First-principles data

We ran r2SCAN on a (112̄0)-oriented FePt₃Ni₃ surface (R3m, No. 160) (4.0 Å thick) and found that its vacuum work function is 4.58 eV.

When SnGe₄Si (I4̄m2, No. 119) is calculated with HSEsol, the calculated minimum direct band gap is 0.554 eV.

We ran HSE03 on a (001)-oriented WPt₂ surface (Cmcm, No. 63) (11.3 Å thick) and found that its calculated Eg is 0.00 eV.

We ran PET-OMAD-S (machine-learned potential) on Ba3As2Bi (P-62m) and found that its bulk elastic modulus is 30 GPa.